{"compound": "orthorhombic Ca-Ni-Ga compound CaNiGa2", "space_group": "Cmcm", "system": "relaxed using the r2SCAN functional, a the shortest axis and b the longest", "method": "PBEsol", "product ρλ of resistivity and mean free path (constant mean free path, along a) [×10⁻¹⁶ Ω m²]": 11.8, "product ρλ of resistivity and mean free path (constant mean free path, along b) [×10⁻¹⁶ Ω m²]": 17.9, "product ρλ of resistivity and mean free path (constant mean free path, along c) [×10⁻¹⁶ Ω m²]": 10.2, "product ρλ of resistivity and mean free path (constant mean free path, from the conductivity's mean over directions) [×10⁻¹⁶ Ω m²]": 12.6}
{"compound": "O vacancy (V_O) in an MIM stack of monoclinic HfO2(010) with TiN(001) electrodes, 3.7 more O atoms/nm²", "system": "in the m-HfO2 dielectric, 6.7 Å from the terminating plane of the electrode at interface 2, first shell of 3 Hf, density per area 9.4×10¹³ cm⁻²", "method": "HSE06", "remark": "one site in one model", "number of Bader electrons that the electrode gains from the defect": 1.16, "shortest distance across the vacancy, Hf-Hf [Å]": 3.68}
{"compound": "decomposition of adsorbed SiH3SiH2SiH2 to adsorbed SiH2SiH2 and adsorbed SiH3 on Ni/Si-terminated NiSi(111)", "method": "r²SCAN+rVV10//rev-vdW-DF2", "remark": "not checked against measurements", "reaction energy (each species adsorbed separately) [eV]": -1.35}
{"compound": "cubic Pt-Al compound PtAl", "space_group": "P213", "system": "suspended 0.8 nm diameter [110]-oriented nanowire, wire stoichiometry Al12Pt12, 24 atoms in the 1D unit cell", "method": "RPBE on rescaled r²SCAN geometries", "remark": "not checked against measurements", "excess energy over the bulk crystal (0 K) [eV/atom]": 0.740, "excess energy per nominal surface area (0 K) [J/m²]": 1.60}
{"compound": "an isolated pair of neutral Sc and Ga atoms", "system": "lowest electronic state found", "method": "scalar-relativistic r²SCAN", "energy of the next electron configuration found above the lowest (0.2 Å apart) [eV]": 0.14, "energy of the next electron configuration found above the lowest (0.25 Å apart) [eV]": 0.28, "energy of the next electron configuration found above the lowest (0.3 Å apart) [eV]": 0.24, "energy of the next electron configuration found above the lowest (0.35 Å apart) [eV]": 0.88, "energy of the next electron configuration found above the lowest (0.4 Å apart) [eV]": 0.93, "energy of the next electron configuration found above the lowest (0.45 Å apart) [eV]": 0.04}
{"compound": "zinc-blende aluminum arsenide", "method": "HSE06 (partly with r²SCAN force constants)", "highest phonon frequency [THz]": 12.0, "direction-averaged slow transverse sound speed [km/s]": 3.28, "direction-averaged fast transverse sound speed [km/s]": 3.79, "direction-averaged longitudinal sound speed [km/s]": 6.10}
{"compound": "β-Si3N4(0001) with 6.0 Si-H and 6.0 NH per nm²", "system": "reaction Si-H* + HfCl4 → Si-HfCl3* + HCl, 1.50 nm² cell", "method": "r²SCAN+rVV10", "H-Cl distance at the transition state (a bond that the reaction forms) [Å]": 1.45, "Hf-Si distance at the transition state (a bond that the reaction forms) [Å]": 2.77, "Si-H distance at the transition state (a bond that the reaction breaks) [Å]": 1.97, "lower bound on the transition state's imaginary frequency [cm-1]": 135}
{"compound": "gas-phase reaction Al(N(CH3)2)2(acac) → Al(N(CH3)2)2 + acac", "system": "acac: acetylacetonate", "method": "a collision-limit estimate on ωB97M(2)//PBE0-D3(BJ) with Lindemann falloff", "remark": "not checked against measurements", "log10 of an upper bound on the rate constant in s⁻¹ (300 °C, in 100 Pa of N2)": -29.7}
{"compound": "amorphous SiO2 with 4.1 OH per nm²", "system": "reaction RuCpEt(CO)2 → Ru(C5H5)Et(CO)* + CO (RuCpEt(CO)2 = dicarbonyl(cyclopentadienyl)(ethyl)ruthenium) at a full inhibitor layer of (dimethylamino)trimethylsilane (bound by SiMe3(NMe2) + H* → SiC3H9* + C2H7N; 2.8 per nm²), less one molecule per cell,, 1.45 nm² cell, gas at 10 Pa", "method": "transition-state theory on rev-vdW-DF2//r²SCAN+rVV10", "remark": "not checked against measurements; one patch of a glass that a learned potential made; the slab has a lower form; with estimated vibrations", "log10 of the net rate per site in s⁻¹, ignoring competing reactions (150 °C)": -22.4, "log10 of the net rate per site in s⁻¹, ignoring competing reactions (250 °C)": -18.3, "log10 of the net rate per site in s⁻¹, ignoring competing reactions (350 °C)": -15.5}
{"compound": "first TS of Si-O cleavage (SiO2 cluster model Si(OSiH3)2(OH)-OSiH3, etchant H3PO4 with H3O⁺, aqueous)", "system": "3 further explicit waters, etchant at 1 mol/L, its parts already together, associative path; at this point: Si-O forms", "method": "B3LYP-D4/C-PCM", "Si-O distance (bond to the leaving group) [Å]": 1.631, "magnitude of the imaginary frequency [cm-1]": 84, "Si-O distance (forming bond) [Å]": 2.155, "angle between the forming bond and the bond to the leaving group [degrees]": 82}
{"compound": "gaseous CpH", "system": "name: cyclopentadiene", "method": "B2GP-PLYP-D3(BJ)//ωB97X-D3(BJ)", "vertical ionization energy [eV]": 8.57, "adiabatic ionization energy [eV]": 8.35}
{"compound": "the gas-phase dissociation SnHBr3 → SnHBr2 + Br", "method": "PBE0-D3(BJ)//ωB97X-D3(BJ)", "remark": "not checked against measurements", "bond dissociation energy at 0 K [eV]": 3.12}
{"compound": "zirconium segregated at the Mo(001)∥TiN(001) coincidence interface", "system": "1 solute per 0.79 nm², 8:9 surface unit cell match, twist angle 45°, TiN strain -0.7% and -0.7%", "method": "r2SCAN", "remark": "not checked against measurements; an idealized interface, with no sites tried inside the TiN", "segregation energy from a substitutional site in bulk Mo (negative if bound) (most stable site) [eV]": -1.54}
{"compound": "Rh(CH2CHCH2)2(CH2CHCH)* → Rh(CH2CHCH2)2* + CH2CHCH* on Rh(211)", "method": "optB88-vdW//rev-vdW-DF2", "remark": "this method puts whole depositions too far uphill", "reaction energy (each species adsorbed separately) [eV]": -0.53}
{"compound": "cubic cobalt aluminide (CoAl)", "space_group": "Pm-3m", "system": "suspended 1.31 nm diameter [110]-oriented nanowire, 48 atoms per unit cell, composition Al24Co24, T = 300 K, transport along the wire axis, projected onto atomic spheres", "method": "PBEsol", "remark": "the k-mesh may miscount a channel", "share of the ballistic conductance (on the undercoordinated atoms) [%]": 74.0}
{"compound": "orthorhombic Mg-Pd compound MgPd2", "space_group": "Pnma", "system": "r²SCAN meta-GGA geometry, axes labelled c, a, b from longest to shortest", "method": "PBEsol + Boltzmann transport with a constant mean free path", "remark": "the same calculation in r2SCAN missed its lab check; so anisotropic that a polycrystal's value can lie far from the mean", "ordinary weak-field Hall coefficient at 295 K (negative if electron-like) (field along a) [×10⁻¹⁰ m³/C]": -5.86, "ordinary weak-field Hall coefficient at 295 K (negative if electron-like) (field along b) [×10⁻¹⁰ m³/C]": -2.06, "ordinary weak-field Hall coefficient at 295 K (negative if electron-like) (field along c) [×10⁻¹⁰ m³/C]": -1.89, "ordinary weak-field Hall coefficient at 295 K (negative if electron-like) (averaged over directions) [×10⁻¹⁰ m³/C]": -3.27}
{"compound": "Pt", "space_group": "Fm-3m", "system": "in shear on (110) along [001], other stresses relaxed", "method": "r2SCAN", "remark": "a lower, probably false magnetic state was set aside", "stiffness of the softest long-wavelength acoustic wave (at 3.5% shear strain) [GPa]": 13.4}
{"compound": "barium-doped HfO2 in the polar Pca2_1 phase, Ba on 3.12% of cation sites with compensating V_O on 1.56% of O sites", "system": "(111)-oriented film at +3% epitaxial strain, biaxial, one Hf31BaO63 special quasirandom structure, uniform switching in which polar layers become spacers and vice versa", "method": "r²SCAN+rVV10", "volume per cation site (at the transition state) [Å³]": 35.71, "calculated band gap (at the transition state) [eV]": 4.60}
{"compound": "the gas-phase dissociation W(NH2) → W + NH2", "method": "r²SCAN-D4//ωB97X-D3(BJ)", "remark": "not checked against measurements; includes a large, rough spin-orbit shift; a ground state's spin is unsure", "bond dissociation energy at 0 K [eV]": 3.31}
{"compound": "β-silicon carbide", "system": "hydrogen at the carbon position, neutral charge state, spin S = 1/2, off-site relaxation of hydrogen", "method": "HSE06", "remark": "from a small supercell, whose images affect the defect strongly", "on-site force constant of H (softest direction) [eV/Å²]": 3.0, "on-site force constant of H (intermediate direction) [eV/Å²]": 4.1, "on-site force constant of H (stiffest direction) [eV/Å²]": 5.3}
{"compound": "the gas-phase ion-pair formation e⁻ + BH2(NEt2) → BH2⁻ + NEt2⁺ (rearranged) + e⁻", "method": "ωB97M-V//ωB97X-D3(BJ)", "remark": "not checked against measurements; a ground state's spin is unsure", "thermochemical threshold energy at 0 K [eV]": 10.45}
{"compound": "the Mo vacancy on bcc Mo(111)", "system": "ideal cut", "method": "PBEsol + transition-state theory with r²SCAN vibrations", "remark": "the same calculation in r2SCAN missed its lab check on pure metals' adatoms; this ideal face wouldn't be stable in equilibrium", "log10 of the defect's own diffusion coefficient in cm²/s at 300 °C": -14.8, "log10 of the surface mass-transport diffusivity δD in cm³/s at 100 °C": -38.3, "log10 of the surface mass-transport diffusivity δD in cm³/s at 300 °C": -28.0, "log10 of the surface mass-transport diffusivity δD in cm³/s at 400 °C": -25.1}
{"compound": "amorphous In-Ga-Zn-O (In:Ga:Zn = 2:1:1)", "system": "O atom (bonded to 2 In and 1 Ga; to 2 In, 1 Ga and 1 Zn without the defect; 3.91 Å from the defect) at interstitial H (charge +1; as a hydroxyl; nearest metals Zn at 2.4 Å, In at 2.6 Å, Zn at 2.6 Å, Ga at 2.7 Å and In at 2.8 Å)", "method": "r2SCAN", "remark": "not checked against measurements; a learned potential made the glass; includes a lasting rearrangement of the glass; without the cell's charged background, about 0.2 eV higher per unit of positive charge; with the core hole its sign may differ", "initial-state O 1s binding-energy shift (relative to its element's mean in the defect-free film) [eV]": -0.16, "initial-state O 1s binding-energy shift (relative to the same atom without the defect) [eV]": -0.20}
{"compound": "zinc-blende ZnTe", "system": "gold at the zinc position", "observed": "ZnTe (F-43m): defect level above the valence band 277 meV (for Au, acceptor)", "method": "r²SCAN+rVV10 with HSE06 band edges", "remark": "spin-orbit coupling matters here, and is left out; less sure for a partly filled d or f shell; this method missed its lab check", "transition level above valence band (0/-1) [eV]": 0.32, "transition level below conduction band (0/-1) [eV]": 2.01}
{"compound": "barium-doped Hf0.5Zr0.5O2 in the polar Pca2_1 phase, Ba on 3.12% of cation sites with compensating V_O on 1.56% of O sites", "system": "(111) film, +3% biaxial strain, one Zr16Hf15BaO63 SQS", "method": "r²SCAN+rVV10", "mean Bader charge of Ba [e]": 1.54, "mean Bader charge of Hf [e]": 2.73, "mean Bader charge of Zr [e]": 2.68, "mean Bader charge of O [e]": -1.36}
{"compound": "gas-phase ion-pair formation e⁻ + InCp → In⁺ + Cp⁻ + e⁻", "method": "PBE0-D3(BJ)//ωB97X-D3(BJ)", "remark": "not checked against measurements", "thermochemical threshold energy at 0 K [eV]": 7.22}
{"compound": "a free-standing (011) film of 8 cation layers cut from monoclinic (P21/c) HfO2", "system": "with 3 × (O replaced by NH) on each face per 37 Å² cell", "method": "one-shot HSE06 on r²SCAN+rVV10 orbitals and geometries", "remark": "not checked against measurements; sensitive to the arrangement of H", "change in ionisation energy from the bare film (from the bulk band edge, mean of both faces) [eV]": -0.76}
{"compound": "initially bare amorphous Al2O3, after replacing 2.7 O per nm² by 2 F each", "system": "removal of one surface atom as AlF3(g), 1.11 nm² cell", "method": "HSE06//r²SCAN+rVV10", "remark": "not checked against measurements; a rebuilt layer, which a real surface needn't reach; an upper bound; one patch of a glass that a learned potential made; the slab may be too thin", "removal energy (at the easiest site found, with any ligands taken from the surface) [eV]": 4.45}
{"compound": "decomposition of adsorbed Ti(NH3)F4 to adsorbed TiF4 and adsorbed NH3 on N/Ti-terminated TiN(100)", "method": "harmonic transition-state theory on r²SCAN+rVV10//rev-vdW-DF2", "remark": "the same calculation in rev-vdW-DF2 missed its lab check on barriers; a lower minimum than the products' lies just after the saddle", "log10 of the backward rate constant in s⁻¹ (300 °C, per site at unit coverages)": 4.2}
{"compound": "SnF4(001)", "system": "reaction Sn(acac)* + F* + Hacac(g) → Sn(acac)2* + HF(g) at a top Sn atom (originally bonded to 6 F), 1.65 nm² cell", "method": "rev-vdW-DF2//r²SCAN+rVV10", "remark": "not checked against measurements", "reaction energy of the ligand's uptake [eV]": -0.20}
{"compound": "single F-for-O substitution in a low-density model of amorphous InGaZnO4 at 4.75 g/cm³", "method": "DD-PBE0", "remark": "a learned potential made the glass; not checked against measurements; the sites that gave a value needn't be typical", "standard deviation over sites of the reaction energy of filling the O vacancy (from ½F2, charge +2 when empty and +1 when filled, Fermi level at the conduction band minimum) [eV]": 0.51}
{"compound": "an isolated pair of neutral Si and Kr atoms", "system": "lowest electronic state found, relative to the separate atoms", "method": "scalar-relativistic Hartree-Fock", "remark": "not checked against measurements", "interaction energy (1.1 Å apart) [eV]": 75.85, "interaction energy (1.2 Å apart) [eV]": 52.51, "interaction energy (1.3 Å apart) [eV]": 36.11, "interaction energy (1.4 Å apart) [eV]": 24.79, "interaction energy (1.5 Å apart) [eV]": 17.06, "interaction energy (1.6 Å apart) [eV]": 11.80}